First-principles data

We ran PBEsol on rhombohedral Co2Al3 [R-3m] and found that its formation energy from the elements is -0.22 eV per atom.
We ran OFR2 on cubic TaV3Mo2Os2 [Pn-3m] (remark: doubtful: it includes the strain energy of another functional's geometry) and found that its formation energy from the elements is -0.32 eV per atom.
We ran r²SCAN on HfCuGe2 [P4/nmm] and found that its formation energy from the elements is -0.42 eV per atom.
We ran HSE06 on MoNi5 [P-62m] (remark: doubtful: it includes the strain energy of another functional's geometry) and found that its formation energy from the elements is 0.16 eV per atom.
When tetragonal Cr3Si4 [I4/mmm] is calculated with LDA (remark: doubtful: it includes the strain energy of another functional's geometry), the formation energy from the elements is -0.38 eV per atom.
We ran HSE06 on Fr2Na3LiP2 [Pm] and found that its formation energy from the elements is -0.32 eV per atom.
We ran r²SCAN+SOC on cubic YPtPdIn [F-43m] and found that its formation energy from the elements is -0.94 eV per atom.
When monoclinic TaSn2PtSe8 [Pm] is calculated with SOGGA (remark: doubtful: it includes the strain energy of another functional's geometry), the formation energy from the elements is -0.42 eV per atom.
When Fe2Se2S [C2] is calculated with r²SCAN, the formation energy from the elements is -0.20 eV per atom.
When hexagonal Zr6TiBi2 [P-62m] is calculated with TM (remark: doubtful: it includes the strain energy of another functional's geometry), the formation energy from the elements is -0.29 eV per atom.
We ran TPSS on monoclinic Y4N2Br3Cl3 [Cm] (remark: doubtful: it includes the strain energy of another functional's geometry) and found that its formation energy from the elements is -2.10 eV per atom.
We ran PBEsol on tetragonal Ti3VFe4 [P4/mmm] and found that its formation energy from the elements is -0.39 eV per atom.
We ran BEEF-vdW on rhombohedral SrNiGe2 [R-3m] (remark: doubtful: it includes the strain energy of another functional's geometry) and found that its formation energy from the elements is -0.47 eV per atom.
We ran HSE06 on CaPd2SiP [I4mm] (remark: doubtful: it includes the strain energy of another functional's geometry) and found that its formation energy from the elements is -0.96 eV per atom.
We ran r²SCAN on orthorhombic Nb6Ta3Mo2Ti [Immm] and found that its formation energy from the elements is -0.03 eV per atom.
When rhombohedral lead metastannate (PbSnO3) [R-3] is calculated with r²SCAN+rVV10, the formation energy from the elements is -1.67 eV per atom.
When orthorhombic La3Bi2Te [Immm] is calculated with r²SCAN, the formation energy from the elements is -1.52 eV per atom.
We ran GAM on a two-dimensional crystal of hexagonal tantalum(IV) selenide (TaSe2) [P-6m2] (layer count 1) (remark: doubtful: it includes the strain energy of another functional's geometry) and found that its formation energy from the elements is -0.33 eV per atom.
We ran HSE06 on orthorhombic In3P2Sb [Cmc2_1] and found that its formation energy from the elements is -0.26 eV per atom.
We ran PET-OMAD-S+D3(BJ) (machine-learned potential) on orthorhombic CdHg2Se3 [Cmc2_1] and found that its formation energy from the elements is -0.24 eV per atom.
We ran PBEsol on orthorhombic BiAlO3 [Pcca] and found that its formation energy from the elements is -2.13 eV per atom.
When tetragonal NbNiAl2 [I-4m2] is calculated with PBEsol, the formation energy from the elements is -0.27 eV per atom.
We ran PBEsol on tetragonal Ba4IrRh3Sb4F4 [I-42m] and found that its formation energy from the elements is -1.87 eV per atom.
We ran r²SCAN+rVV10 on Nb5S2 [I4/mmm] and found that its formation energy from the elements is -0.71 eV per atom.